We ran r2SCAN+rVV10 on hexagonal LaAu$_{2}$Bi (P6$_{3}$/mmc) and found that its net magnetic moment is 0.00 μB per atom.

We ran DFT (r2SCAN) on monoclinic Na$_{2}$Mg$_{2}$(SO$_{4}$)$_{3}$ (C2/c) and found that its bulk modulus is 74 GPa.